{"formula": "the reaction CHCHCHC(CH)CHC* → CCHCHC(CH)CHC* + H* on Ru(0001)", "xc": "harmonic transition-state theory on optB88-vdW//rev-vdW-DF2", "remark": "the same calculation in rev-vdW-DF2 missed its lab check on barriers", "log10 of the forward rate constant in s⁻¹ at 200 °C": 11.2, "log10 of the forward rate constant in s⁻¹ at 300 °C": 11.6, "log10 of the forward rate constant in s⁻¹ at 400 °C": 11.9, "log₁₀(k_−1/s⁻¹), reverse step, per site with θ = 1 for each reacting adsorbate, T = 300 °C": 8.1}
{"formula": "Si dangling bond back-bonded to two Si and one O near the interface of the HfO2/SiO2/Si(001) stack", "case": "0.6 Å into the Si from interface 1, the upper (001) face of Si against SiO2, total charge +1, reaction: Si-H + H in a bond of the channel → bare Si + H2", "xc": "hybrid DFT (HSE06)", "remark": "one path at one site in one model; this method missed its lab check", "E_TS − [E(DB⁰) + E(H2, gas) + E(h⁺ at Si VBM)] [eV]": 0.40, "energy of the reaction end point, taking the isolated charge-neutral dangling bond plus H2(g) plus a hole at the silicon VBM as zero [eV]": -0.32}
{"formula": "ruthenium–cesium neutral-atom pair in isolation", "case": "lowest-energy electronic solution found, head-on encounter, energy as E_CM", "xc": "scalar-relativistic CCSD(T)", "remark": "not checked against measurements", "minimum approach distance at an energy of 1 eV [Å]": 2.029, "minimum approach distance at an energy of 3 eV [Å]": 1.911, "minimum approach distance at an energy of 10 eV [Å]": 1.719, "minimum approach distance at an energy of 30 eV [Å]": 1.500, "minimum approach distance at an energy of 100 eV [Å]": 1.230, "minimum approach distance at an energy of 300 eV [Å]": 0.981}
{"formula": "gas-phase reaction SiMe3Br → SiMe3 + Br", "xc": "a collision-limit estimate on CCSD(T)//PBE0-D3(BJ)", "remark": "not checked against measurements", "upper limit of log10 k∞ (k∞ in s⁻¹) at 200 °C": -29.3, "upper limit of log10 k∞ (k∞ in s⁻¹) at 300 °C": -21.3, "upper limit of log10 k∞ (k∞ in s⁻¹) at 400 °C": -15.6}
{"formula": "monoclinic HfO2", "sg": "P21/c", "case": "F on O's site, charge 0, spin 1/2, on the O site with 3 Hf at a mean 2.08 Å, about C1 symmetry, nucleus: Hf with 7 O at 2.04 to 2.25 Å, 3.53 Å from the atom with the most spin", "xc": "r2SCAN on HSE06 geometries", "remark": "hardly checked against measurements for such a metal; the orbital term is left out, and may be large; the isotropic part lacks core polarization", "A_iso(¹⁷⁷Hf) [MHz]": 8.97, "axial hyperfine constant b of hafnium-177 with A∥ = a + 2b [MHz]": -0.34}
{"formula": "dried non-crystalline SiO2 with strained, surface-exposed Si and free OH at an areal density of 1.4 nm⁻²", "case": "O atom (bonded to H and O, and to Si of the surface; donating an H bond to O) of intact adsorbed H2O2, surface coverage 0.69 nm⁻²", "xc": "HSE06 ΔSCF on r2SCAN+rVV10 geometries", "remark": "its lab check passed, but had no case like this; one small patch, and a learned potential made the glass; the surface is metastable, as it has a lower form; less sure, as electrons probably drifted into a level that the hole pulls down", "O 1s XPS binding energy referred to the vacuum level of the surface before adsorption and calibrated to a single measured peak [eV]": 541.73, "oxygen 1s core-electron binding energy shift (ΔCEBE) from the same level in the substrate [eV]": 3.57}
{"formula": "bare W(110)", "case": "HfCl4 adsorbed on a full inhibitor layer of benzotriazole (bound by benzotriazole → C6H5N3*; 2.0 per nm²), less one molecule per cell,, 1.48 nm² cell", "xc": "transition-state theory on rev-vdW-DF2//r2SCAN+rVV10", "remark": "not checked against measurements; with estimated vibrations", "molecular desorption activation energy from the local Arrhenius slope at 250 °C [eV]": 2.82, "log10 of the first-order rate constant for molecular desorption in s⁻¹ at 150 °C": -15.3, "log10 of the first-order rate constant for molecular desorption in s⁻¹ at 250 °C": -8.8, "log10 of the first-order rate constant for molecular desorption in s⁻¹ at 350 °C": -4.5}
{"formula": "F in place of one Si atom in the top plane of the Ru/Si-terminated CsCl-type RuSi(110) surface", "case": "F moves off-site on relaxation", "xc": "r2SCAN+rVV10 on rescaled rev-vdW-DF2 geometries", "remark": "the same calculation in rev-vdW-DF2 missed its lab check on pure metals", "energy to replace one silicon atom with fluorine, referred to gaseous HF less half a molecule of H2 and to solid silicon [eV]": 1.37, "seg. energy (ref. like site at depth 4.2 Å, negative favors this site) [eV]": -2.40}
{"formula": "a-Ta2O5", "case": "one H2 molecule, at rest in the lowest-energy site of one cell, centered 2.66 Å from the nearest atom of the pristine glass, shortest contact H–O 2.41 Å", "xc": "r2SCAN+rVV10", "remark": "a learned potential made the glass", "highest harmonic frequency of the guest (host atoms fixed) [cm-1]": 4300, "harmonic wavenumber ν̃ of the 2nd highest guest mode in a rigid glass matrix [cm-1]": 490, "harmonic vibrational frequency of the guest's 3rd highest mode with the glass atoms frozen [cm-1]": 370, "rigid-host harmonic frequency ω of guest mode 4 (in descending order of frequency) [cm-1]": 290, "rigid-host harmonic frequency ω of guest mode 5 (in descending order of frequency) [cm-1]": 260, "rigid-host harmonic frequency ω of guest mode 6 (in descending order of frequency) [cm-1]": 210}
{"formula": "IrAl intermetallic", "sg": "#221", "case": "freestanding 0.44-nm-diameter nanowire oriented along the [111] direction, 6-atom Al3Ir3 repeat unit, axial transport at 300 K", "xc": "RPBE on rescaled r2SCAN geometries", "remark": "not checked against measurements", "conductance in the ballistic limit (Fermi energy shifted by -0.2 eV) [G₀]": 2.60, "conductance in the ballistic limit (Fermi energy shifted by -0.1 eV) [G₀]": 1.88, "conductance in the ballistic limit (Fermi energy shifted by +0.1 eV) [G₀]": 2.93, "conductance in the ballistic limit (Fermi energy shifted by +0.2 eV) [G₀]": 2.40}
{"formula": "wurtzite GaN", "case": "silicon incorporated on the gallium sublattice, charge state +1", "xc": "DFT (r2SCAN)", "remark": "such values missed their lab check", "mean initial-state N 1s binding energy shift of 4 atoms at 1.8 Å from the defect centre, relative to the pristine crystal [eV]": 0.78}
{"formula": "rhombohedral YOF", "sg": "#166", "case": "arsenic interstitial defect, at the chemical-potential limit giving the lowest formation energy, Δμ(As) = 0 eV (elemental reference)", "xc": "r2SCAN with HSE06 band edges", "remark": "a lower state may be missing; the guest may have taken a host atom's site; not checked against measurements", "defect formation energy ΔH_D,q (q = -3, E_F = E_V) [eV]": 19.30}
{"formula": "clean Si(001)-2×1", "case": "reaction Si3H8(g) → SiH(SiH3)2* + H* (dissociative adsorption; SiH(SiH3)2 goes to the Ge atom and H to the Si atom) at the two atoms of one dimer (bare Si and bare Ge), 2.36 nm² cell", "xc": "transition-state theory on HSE06-D3(BJ)//r2SCAN+rVV10", "remark": "r2SCAN+rVV10 missed its lab check on barriers", "log k (base 10, s⁻¹) referenced to the adsorbed state, T = 1000 °C": 10.3}
{"formula": "wz-AlN:Mg,Hf with 16.7% Mg and 16.7% Hf as percentages of all cation sites", "case": "(0001) film, equibiaxial strain +3%, one SQS realization, cell contents Al32Mg8Hf8N48", "xc": "r2SCAN+rVV10", "mean basal-plane Born effective charge of Al (⊥ c) [e]": 2.62, "mean Z*_∥(Al), parallel to c [e]": 2.82, "mean basal-plane Born effective charge of Mg (⊥ c) [e]": 1.83, "mean Z*_∥(Mg), parallel to c [e]": 2.07, "mean basal-plane Born effective charge of Hf (⊥ c) [e]": 3.55, "mean Z*_∥(Hf), parallel to c [e]": 4.31}
{"formula": "P42/nmc-phase ZrO2 whose cation sites are 18.8% Cr and whose O sites are 4.69% vacant, the vacancies compensating the dopant", "case": "relaxed lattice parameters and positions (zero stress), one Zr26Cr6O61 SQS, no configurational averaging", "xc": "hybrid DFT (HSE06)", "remark": "not checked against measurements; the tetragonal cell is distorted, and is tetragonal only on average", "shortest axis of the pseudocubic unit cell [Å]": 5.039, "intermediate pseudo-cubic cell parameter [Å]": 5.076, "long-axis lattice parameter of the pseudocubic cell [Å]": 5.105}
{"formula": "Mg3Pt2Al intermetallic", "sg": "#227", "case": "r²SCAN geometry", "xc": "r2SCAN + Boltzmann transport with a constant mean free path", "remark": "this method missed its lab check; the bands' parts of the mean Hall coefficient nearly cancel, so unequal scattering could change even its sign", "Hall carrier density at 295 K from the absolute value of the average Hall coefficient [×10²² cm⁻³]": 7.58, "Hall mobility per nanometre of carrier mean free path (T = 295 K) [cm2/V·s]": 0.459}
{"formula": "YCd3 intermetallic", "sg": "#63", "case": "r2SCAN-optimized geometry with lattice parameters c < a < b", "xc": "hybrid DFT (HSE06)", "average carrier speed at the Fermi level [×10⁵ m/s]": 7.85}
{"formula": "HF on β-Mo2N(001) with both Mo and N atoms in the terminating layer", "xc": "RPBE//rev-vdW-DF2", "remark": "the same calculation in rev-vdW-DF2 missed its lab check on binding energies", "harmonic free energy of adsorption at 10 Pa and 200 °C [eV]": 0.83, "harmonic free energy of adsorption at 10 Pa and 300 °C [eV]": 1.04, "harmonic free energy of adsorption at 10 Pa and 400 °C [eV]": 1.25}
{"formula": "SiHCl3 on the 2×1 reconstructed Si(100) surface terminated by one H per dimer atom", "case": "molecular adsorption, coverage 0.85 nm⁻²", "xc": "r2SCAN+rVV10", "deformation energy of the substrate [eV]": 0.01, "E(adsorbate in adsorbed geometry) − E(relaxed free adsorbate) [eV]": 0.00, "adsorbate-surface interaction energy relative to the deformed fragments [eV]": -0.31, "non-local dispersion part of the adsorption energy [eV]": -0.24, "ZPE change on adsorption [eV]": 0.01, "highest harmonic wavenumber of the adsorbate [cm-1]": 2278}
{"formula": "bcc Mo Σ9 (221)[1-10] symmetrical tilt grain boundary containing Ru", "case": "substitutional at Mo site, 1.12 solute atoms/nm²", "xc": "LAK + Landauer transport", "remark": "the same calculation in r2SCAN missed its lab check on pure metals' clean boundaries; may not be converged", "change in specific resistance relative to the clean grain boundary [fΩ m²]": -0.002, "specific resistance (resistance × area) [fΩ m²]": 0.942, "1 − T̄ (T̄ = mean electron transmission probability) [%]": 52.0, "Landauer G/A [×10¹⁵ S/m²]": 0.5521}
{"formula": "thermal ALD of CuAl2 on Al-terminated θ-CuAl2(001) from Cu(acac)2, then Al(CH3)2Cl, then H2", "case": "doses: 10 Pa for 2 s then 100 Pa for 10 s then 100 Pa for 10 s, with 5 s purges, acac: acetylacetonate", "xc": "a mean-field microkinetic model on RPBE//rev-vdW-DF2 (worse than guessing on published processes)", "remark": "this model missed its lab check; the precursor already loosens a ligand as it lands; the model has no sink for the precursor's carbon, so any that stays limits growth; saturation is unsure, as dense layers rebuild the surface; no growth of CuAl2, with solid Al2O3 favoured; that may be false, as this functional puts deposition too far uphill; not yet steady", "net Al growth per cycle at 100 °C [atoms/nm²]": -0.011, "net Cu growth per cycle at 100 °C [atoms/nm²]": 0.00}
{"formula": "Sn-doped polar orthorhombic Hf0.5Zr0.5O2 (Pca2₁) with Sn on 6.25% of cation sites", "case": "zero external stress, single Hf15Zr15Sn2O64 SQS cell, lowest-lying free (unconstrained) switching path found, 32-f.u. cell", "xc": "DFT-PBEsol", "remark": "not checked against measurements", "activation barrier for ferroelectric switching [meV per formula unit]": 56.0}
{"formula": "the reaction SiH3OC(CH3)(CHC(CH3)(O))* → SiH2OC(CH3)(CHC(CH3)(O))* + H* on Cu(111)", "xc": "harmonic transition-state theory on rev-vdW-DF2", "remark": "this method missed its lab check on barriers; it probably has a faster way to split", "log₁₀(k_−1/s⁻¹), reverse step, per site with θ = 1 for each reacting adsorbate, T = 300 °C": 7.6, "log10 of the reaction probability per gas-surface collision at 300 °C": 0.0}
{"formula": "one Ga atom on free-standing pristine monolayer GaSe", "case": "where it lands", "xc": "r2SCAN+rVV10", "remark": "this method missed its lab check", "distance from the sheet's mid-plane [Å]": 4.38}